Simulation summary

According to HSE06 + SOC, n-type carriers in InSbSe$_{3}$ in Cmc2$_{1}$ has a highest power factor over relaxation time (300 K) of 5.3 ×10¹⁰ W/(m K² s), a highest power factor over relaxation time (600 K) of 21 ×10¹⁰ W/(m K² s) and a highest power factor over relaxation time (900 K) of 41 ×10¹⁰ W/(m K² s).
At the r2SCAN meta-GGA level, RuAsP in P2/m shows a mean on site force constant (Ru) of 305 N/m, a mean on site force constant (As) of 249 N/m and a mean on site force constant (P) of 195 N/m.